{"formula": "Rb2TlNp2O7 (rubidium thallium neptunium oxide)", "sg": "C2", "xc": "r²SCAN", "calculated minimum direct band gap [eV]": 1.21}
{"formula": "intermetallic HfZrAuIn", "sg": "P4mm", "case": "197Au Mössbauer spectrum", "xc": "r²SCAN", "quadrupole splitting (QS) at the Au site [mm/s]": -2.15, "principal component of the electric field gradient at the gold site [×10²¹ V/m²]": -20.3, "EFG asymmetry parameter η at the Au site": 0.00}
{"formula": "bcc sodium", "xc": "BEEF-vdW", "rigidity modulus μ of the isotropic aggregate [GPa]": 2.22, "tensile modulus (isotropic) [GPa]": 6.06, "orientation-averaged Poisson's ratio": 0.365, "C11 [GPa]": 8.0, "C12 [GPa]": 7.2, "C13 [GPa]": 7.2, "measured": "shear modulus 2.53 GPa, Young's modulus 6.8 GPa (bcc, 298 K), Poisson's ratio 0.32 (bcc, polycrystal, derived from measured elastic moduli), C11 7.3 GPa (cubic, single crystal, 298 K, adiabatic), C12 6.3 GPa (cubic, single crystal, 298 K, adiabatic)"}
{"formula": "aluminum arsenate (AlAsO4)", "sg": "I-4", "case": "T = 300 K", "xc": "r²SCAN", "Γ_4ph as a percentage of Γ_total for heat-carrying phonons": 6, "off-diagonal contribution to lattice thermal conductivity in percent": 1}
{"formula": "monoclinic zirconia", "sg": "P21/c", "case": "Ca_Zr-N_O pair", "xc": "r²SCAN", "(+3/+2) CTL above the VBM [eV]": 0.44, "(+2/+1) CTL above the VBM [eV]": 0.96}
{"formula": "Ti2FeAs (titanium iron arsenide)", "sg": "P21/m", "xc": "r²SCAN + SOC", "MAE density [MJ/m³]": 0.23, "anisotropy energy E_ani [meV per magnetic atom]": 0.086}
{"formula": "Ni2PtGe (nickel platinum germanide)", "sg": "P4/mmm", "xc": "r²SCAN", "principal component of the electric field gradient at the germanium site [×10²¹ V/m²]": 0.04, "EFG asymmetry parameter η at the Ge site": 0.00, "magnitude of the Ge quadrupole coupling constant [MHz]": 0.205, "maximum germanium nuclear quadrupole resonance (NQR) frequency [MHz]": 0.034}
{"formula": "CaAu2ZnAl2", "sg": "P-3m1", "case": "197Au Mössbauer spectrum", "xc": "r²SCAN", "quadrupole splitting (QS) at the Au site [mm/s]": 1.26, "principal component of the electric field gradient at the gold site [×10²¹ V/m²]": 11.9, "EFG asymmetry parameter η at the Au site": 0.00}